According to PBEsol, Mg2Ge4Te3Se3 [Cm] (remark: doubtful) has an electron effective mass of 0.19 m₀.
According to r²SCAN, Sc₂InAl₂N₅ [C2/m, #12] has an electron effective mass of 0.58 m₀.